WMoS3Se (space group P3m1, #156), P_S (site 3 of 3), 8.33% P-doped / PBE+D3(BJ) / a-axis length 3.191 Å / unit-cell edge length c 12.06 Å / mean dopant-site bond length (CN = 3) 2.427 Å / relative variation of the volume per atom -0.929 %
TaTiRu2, (110) slab, thickness: approx. 9 Å / DFT-r2SCAN / calculated bandgap 0.00 eV
Pt4GeSi3 (space group Pmc21, #26), Pt_i^×, 32-atom simulation cell / DFT-PBE / mean density of states in a window of roughly ±0.4 eV centred on E_F 0.254 states/eV per atom
CoAg2Cu (space group C2/m, #12) / EAM (force field) (remark: without LO-TO splitting) / highest Γ-point phonon frequency 225 1/cm
Sc2PdPtSb2 (space group P-4m2, #115) / PW91 / average volume per atom 21.8 A^3/atom
AuYS2 (space group P3m1, #156) / PET-OMat-S (machine-learned potential) / average volume per atom 24.7 A^3/atom
L12 FePd3(111) slab (space group Pm-3m, #221), 8.8-Å-thick slab / PET-OMat-S (machine-learned potential) / surface energy γ 1.43 J m-2
Mg2SnSiN4(100) slab (space group I-4, #82), 4.7-Å-thick slab / DFT-PBEsol / surface energy γ 1.59 J m-2
AlBN2 (space group Pmc21, #26), H_i^×, 64-atom simulation cell / r²SCAN+D3(BJ) / net spin magnetic moment per cell 1 μ_B / highest spin moment of any atom 0.161 μ_B
AgGaSbCl(11-20) slab (space group R3m, #160), 6.5-Å-thick slab / HSE06+D3(BJ) / IP 5.74 eV
TaReS2Te2 (space group Imm2), neutral S-on-Re antisite, 24-atom cell / DFT-r2SCAN / average displacement of first-nearest-neighbor atoms away from the defect site -0.090 Å / largest displacement of a host atom 0.293 Å
Bi8TeSe5 (space group P2/m, #10) / PET-OMAD-S+D3(BJ) (machine-learned potential) / G_VRH 14.67 GPa / E_VRH 39.77 GPa / largest normal-mode wavenumber at the simulation cell's Brillouin-zone center 154.2 1/cm / Poisson's ratio (Voigt–Reuss–Hill average) 0.355 / isotropic aggregate V_P 2.679 km s⁻¹ / transverse wave speed c_T in a polycrystalline solid 1.270 km s⁻¹
Pb3Si2C3, sheet / DFT-PBE / a-axis length 3.283 Å / thickness d from the bottommost to the topmost atom 12.02 Å
wurtzite BP (space group P63mc), (10-10) surface, 13.9 Å film / RPBE / IP 4.89 eV
LaCuGe(11-20) slab (space group P63/mmc, #194), 8.6-Å-thick slab / PET-OMat-S (machine-learned potential) / surface energy γ 1.21 J m-2
CdI2-type TiTe2, Bi_Te, 25% Bi-doped, under -1.6% (0001) epitaxial strain / rev-vdW-DF2 / mean density of states in a window of roughly ±0.4 eV centred on E_F 0.568 states/eV per atom
SnC (space group P63mc), neutral Sn-on-C antisite (site 1 of 3), 48-atom cell, Sn-rich / PET-MAD-S 1.6+D3(BJ) (machine-learned potential) / formation enthalpy 4.40 eV
LiAgTa2O6 (space group R3, #146), V_Ta^× (site 2 of 2), 40-atom simulation cell / DFT-PBEsol / average displacement of first-nearest-neighbor atoms away from the defect site 0.137 Å / largest displacement of a host atom 1.176 Å
HfNi2GaAs (space group I4mm, #107) / DFT-PBE / average volume per atom 14.9 A^3/atom
Hf2ZrBC2 (space group P3m1, #156), Nb_Zr, 1 in every 4 substituted / DFT-PBE / a-axis length 3.300 Å / unit-cell edge length c 8.270 Å / mean dopant-site bond length (CN = 6) 2.324 Å / relative variation of the volume per atom -1.501 %
TiSn3S4Te4 (space group R3m, #160) / DFT (LDA) / ΔH_f -0.45 eV atom⁻¹
wurtzite ZnO(10-10) slab (space group P63mc, #186), 5.7-Å-thick slab / DFT-r2SCAN / electron affinity (EA) 4.39 eV [experiment: electron affinity = 4.6 eV (single crystal, (10-10) face, sputtered and annealed, extrapolated to time zero after annealing, ARUPS)]
MgZnBr4 (space group P2/m, #10) / PBE+D3(BJ) / calculated bandgap 3.32 eV
ZnAl2(10-10) slab (space group P-3m1, #164), 7.3-Å-thick slab / DFT-PBE / work function Φ 3.90 eV
La3CuGeSe7 (space group P63, #173), Sb_Se (site 1 of 3), 1 in every 14 substituted / DFT-HSE06 / calculated largest gap near E_F 1.340 eV / calculated electronic gap between occupied and empty levels 0.000 eV / net spin magnetic moment per cell 1 μ_B / highest spin moment of any atom 0.309 μ_B [experiment: undoped La3CuGeSe7 (hexagonal, P63): band gap = 2.0 eV (approximate value)]
CsCl-type FeRh(110) slab, 6.4-Å-thick slab / DFT-PBE / mean density of states in a window of roughly ±0.2 eV centred on E_F 0.791 states/eV per atom / spin polarization near the Fermi level -57.48 % / highest spin moment of any atom 3.279 μ_B
Cd2Zn2S3Se (space group Pm, #6), Se_i^×, 32-atom simulation cell / DFT-r2SCAN / largest displacement of a host atom 1.096 Å
Sr2HfZrO6 (space group P4/mmm, #123) / DFT-PBEsol / mean electronic dielectric constant ε_∞ 4.535
rock-salt InAs(001) slab (space group Fm-3m, #225), 8.6-Å-thick slab / DFT-PBE / average nearest-neighbor distance 2.831 Å / separation of the film's two opposite outermost atomic planes 5.821 Å / closest atom–atom distance 2.792 Å
InAlN2 (space group P3m1), (11-20) surface, 6.6 Å film / HSE06@PBE / electron affinity (EA) 4.03 eV
WMo3C4 (space group Imm2), (100) surface, 7.2 Å film / PET-MAD-S 1.6 (machine-learned potential) / surface energy γ 3.60 J m-2
CsMgF3 (space group Pm-3m, #221), In_Mg, 25% In-doped / DFT-PBE / net spin magnetic moment per cell 0.977 μ_B / highest spin moment of any atom 0.464 μ_B